transition-state theory on optB88-vdW//r²SCAN+rVV10 gives the reaction MoOCl4 → MoOCl3* + Cl* (with one of the surface's O pulled off it and onto the Mo in the product's settled form) on amorphous HfO2 surface with 6.7 F atoms per nm² (in-plane cell area 1.19 nm², pressure of the gas 10 Pa) (remark: r2SCAN+rVV10 missed its lab check on sticking probabilities; a lower path may exist; an unconfirmed saddle; one patch of a glass that a learned potential made; the slab has a lower form; with estimated vibrations) an E_a(from adsorbed state, 250 °C) in the Arrhenius rate law of 0.94 eV, a log10(k/s⁻¹) from the adsorbed state at 250 °C of 3.8, a base-10 logarithm of the reverse rate coefficient in s⁻¹ at 250 °C of 0.6 and a log10(r_fwd / s⁻¹) per site at 250 °C, reverse reaction neglected of 3.5.
transition-state theory on rev-vdW-DF2//r²SCAN+rVV10 gives the reaction AlCl3 → AlCl2* + Cl* at a full inhibitor layer of aniline (bound by aniline → C6H6N* + ½ H2; 5.4 per nm²) on clean Cu(111) (in-plane cell area 1.48 nm², pressure of the gas 10 Pa) (remark: not checked against measurements; an inhibitor lifts off the surface, over an unknown barrier; from a constrained structure, not a true saddle; includes a rearrangement of the surface; the product can fall back, so it assumes a further step that takes 1 s; the top may be a constrained point on the way into the layer; with estimated vibrations) a log₁₀ of the net reaction rate per surface site (s⁻¹) at 150 °C, side reactions ignored of -6.5, a log₁₀ of the net reaction rate per surface site (s⁻¹) at 250 °C, side reactions ignored of -7.5 and a log₁₀ of the net reaction rate per surface site (s⁻¹) at 350 °C, side reactions ignored of -8.1.
rev-vdW-DF2//r²SCAN+rVV10 predicts that the reaction CCTBA → Co2(CO)6* + C6H10* (CCTBA = dicobalt hexacarbonyl tert-butylacetylene) at a full inhibitor layer of butanethiol (bound by BuSH → C4H9S* + ½ H2; 5.6 per nm²), less one molecule per cell, on bare TiN(100) (1.78 nm² cell) (remark: not checked against measurements; a surface atom is drawn up, over an unknown barrier; from a constrained structure, not a true saddle; its electronic state is in doubt; the inhibitors move aside, over an unknown barrier; the reference layer relaxed to a lower form) has a ΔE‡ (from the adsorbed state) of 6.97 eV.
transition-state theory on r²SCAN+rVV10 gives (cyclopentadienyl)tris(dimethylamido)hafnium adsorbed on a full inhibitor layer of aniline (bound by aniline → C6H6N* + ½ H2; 2.7 per nm²), less one molecule per cell, on clean W(110) (supercell area of 1.48 nm²) (remark: not checked against measurements; its electronic state is in doubt; with estimated vibrations) an activation energy of non-dissociative desorption at 250 °C (Arrhenius) of 1.06 eV, a log10(A_des / s⁻¹) for molecular desorption at 250 °C of 19.1, a log10 of the rate constant for non-dissociative desorption in s⁻¹ at 150 °C of 6.4, a log10 of the rate constant for non-dissociative desorption in s⁻¹ at 250 °C of 8.9 and a log10 of the rate constant for non-dissociative desorption in s⁻¹ at 350 °C of 10.5.
transition-state theory on optB88-vdW//r²SCAN+rVV10 predicts that the reaction CH3S* → CH3* + S* at a full inhibitor layer of methanethiol (bound by MeSH → CH3S* + ½ H2; 6.3 per nm²) on clean Ru(0001) (supercell area of 1.57 nm²) (remark: r2SCAN+rVV10 missed its lab check on layers' densities and losses; the product can fall back, so it assumes a further step that takes 1 s; the products may lie far above their lowest places; with estimated vibrations) has a log₁₀ of the net reaction rate per surface site (s⁻¹) at 150 °C, side reactions ignored of -0.3, a log₁₀ of the net reaction rate per surface site (s⁻¹) at 350 °C, side reactions ignored of -0.4 and a log₁₀ of the net reaction rate per surface site (s⁻¹) at 450 °C, side reactions ignored of -0.5.
HSE06-D3(BJ)//r²SCAN+rVV10 predicts that the reaction Ru(tmm)(CO)3 → Ru(tmm)(CO)2* + CO (Ru(tmm)(CO)3 = tricarbonyl(trimethylenemethane)ruthenium) at a full inhibitor layer of bis(dimethylamino)dimethylsilane (bound by SiMe2(NMe2)2 + H* → SiC4H12N* + C2H7N; 2.0 per nm²), less one molecule per cell, on native oxide of molybdenum, modeled as amorphous MoO3 with 4.1 OH per nm² (supercell area of 1.46 nm²) (remark: not checked against measurements; an unconfirmed saddle; one patch of a glass that a learned potential made) has an energy of the transition state with respect to the separated reactants of 1.11 eV, a ΔE‡ (from the adsorbed state) of 2.08 eV and a ΔE_TS, inhibited minus uninhibited surface, each at its best site of 0.07 eV.
transition-state theory on rev-vdW-DF2//r²SCAN+rVV10 predicts that the reaction O-H* + Hf(NMe2)4 → O-Hf(NMe2)3* + HNMe2 (Hf(NMe2)4 = tetrakis(dimethylamido)hafnium) at a full inhibitor layer of (dimethylamino)dimethyl(octyl)silane (bound by SiMe2(nOct)(NMe2) + H* → SiC10H23* + C2H7N; 2.8 per nm²), less one molecule per cell, on amorphous SiO2 with 4.1 OH per nm² (1.45 nm² cell, gas at 10 Pa) (remark: not checked against measurements; one patch of a glass that a learned potential made; the reference layer relaxed to a lower form; the slab has a lower form; with estimated vibrations) has an E_a(from adsorbed state, 250 °C) in the Arrhenius rate law of 0.73 eV, a log10(k/s⁻¹) from the adsorbed state at 250 °C of 1.8, a base-10 logarithm of the reverse rate coefficient in s⁻¹ at 250 °C of 3.4 and a log10 of the reaction probability at 250 °C of -11.1.
r²SCAN+rVV10 gives the reaction Si-H* + MoCl5 → Si-Cl* + MoHCl4 on Si0.5Ge0.5(100)-(2×1):H (1 H per dimer atom) (supercell area of 1.22 nm²) (remark: not checked against measurements; one random arrangement of the alloy) a ΔE_r for forming the adsorbed products from the non-interacting reactants of -0.78 eV, a ΔE_rxn (separated reactants → separated products) of -0.19 eV and an energy of desorption of the volatile product of 0.58 eV.
transition-state theory on HSE06-D3(BJ)//r²SCAN+rVV10 predicts that H2 adsorbed on Cu2O(100) with 5.6 bridging OH per nm² (a model of copper's native oxide), carrying the product of O-H* + Mo(NtBu)2(NMe2)2 → O-Mo(NtBu)2(NMe2)* + HNMe2 (in-plane cell area 1.43 nm², pressure of the gas 10 Pa) (remark: not checked against measurements) has a log10 θ_eq of the intact molecule at 250 °C, neglecting reactions of -7.7.
r²SCAN+rVV10 predicts that H2 adsorbed on amorphous WO3 with 4.1 OH per nm² (a model of tungsten's native oxide), carrying the product of O-H* + Mo(NMe2)4 → O-Mo(NMe2)3* + HNMe2 (supercell area of 1.46 nm²) (remark: one patch of a glass that a learned potential made; the precursor's own reaction is doubtful) has a supercell dipole moment change due to adsorption, positive when the positive end points to the vacuum of 0.00 e Å, a zero-point vibrational energy correction to E_ads of 0.05 eV and a molar entropy of adsorption (harmonic) at 250 °C and 1 bar of -69 J/(mol K).
transition-state theory on HSE06-D3(BJ)//r²SCAN+rVV10 gives the reaction Si-H* + Hf(MeCp)2Me(OMe) → Si-Hf(MeCp)2(OMe)* + CH4 (Hf(MeCp)2Me(OMe) = methoxo(methyl)bis(methylcyclopentadienyl)hafnium) on Si(110) at 1 ML H coverage (one H on every top-layer Si) (in-plane cell area 1.25 nm², pressure of the gas 10 Pa) (remark: r2SCAN+rVV10 missed its lab check on sticking probabilities) a log₁₀ of the net reaction rate per surface site (s⁻¹) at 150 °C, side reactions ignored of -11.6, a log₁₀ of the net reaction rate per surface site (s⁻¹) at 250 °C, side reactions ignored of -9.9, a log₁₀ of the net reaction rate per surface site (s⁻¹) at 350 °C, side reactions ignored of -8.7 and a log₁₀ of the net reaction rate per surface site (s⁻¹) at 450 °C, side reactions ignored of -7.8.